{"compound": "the gas-phase reaction W(CO)5(N2) → W(CO)5 + N2", "method": "PBE0-D3(BJ)", "W-N distance to the leaving ligand in the reactant [Å]": 2.115, "total Wiberg-Mayer bond order to the leaving ligand": 0.49, "relaxed force constant of the bond that breaks [N/m]": 155, "Bader charge on the leaving ligand in the reactant [e]": -0.19, "electronic dissociation energy to unrelaxed fragments [kJ/mol]": 118}